First-principles data

Formula, Case, Theory, Remark, Result
"slab model of the tetragonal HfO₂ (110) surface (P42/nmc, free-standing, 6 cation layers)", "indexed on a 3.6 × 3.6 × 5.2 Å cell, with 1 × (O replaced by 2 Cl) on each face per 26 Å² cell", r2SCAN+rVV10, "not checked against measurements; the film left that phase as it relaxed, and what it became depends on the search", "change from the bulk in the spacing between cation layers 1 and 2 (counted from the surface, mean of both faces) 5.7 %; change from the bulk in the spacing between cation layers 2 and 3 (counted from the surface, mean of both faces) 4.5 %; change from the bulk in the spacing between cation layers 3 and 4 (counted from the surface, mean of both faces) 4.4 %"
a free-standing (101) film of 8 cation layers cut from polar orthorhombic (Pca21) Hf0.5Zr0.5O2, "polar axis c, Hf and Zr in alternate planes, bare", r2SCAN+rVV10, this method missed its lab check, change from the bulk in the spacing between cation layers 1 and 2 (counted from the polarization's positive face) -25.9 %; change from the bulk in the spacing between cation layers 2 and 3 (counted from the polarization's positive face) 13.3 %; change from the bulk in the spacing between cation layers 3 and 4 (counted from the polarization's positive face) -5.4 %; change from the bulk in the spacing between cation layers 4 and 5 (counted from the polarization's positive face) 1.1 %; change from the bulk in the spacing between cation layers 5 and 6 (counted from the polarization's positive face) 2.4 %; change from the bulk in the spacing between cation layers 6 and 7 (counted from the polarization's positive face) 6.1 %